Computed values

According to r2SCAN, ordered Zn₀.₄Hg₀.₆Se₀.₂Te₀.₈ [C2] has an energy of mixing from Zn5SeTe4 and Hg5SeTe4 in the I-4 structure of 4.588 meV/atom.

At the r2SCAN level, ordered Zn₀.₂Hg₀.₈Se₀.₂Te₀.₈ [P1] shows an energy of mixing from Zn5SeTe4 and Hg5SeTe4 in the I-4 structure of 2.926 meV/atom.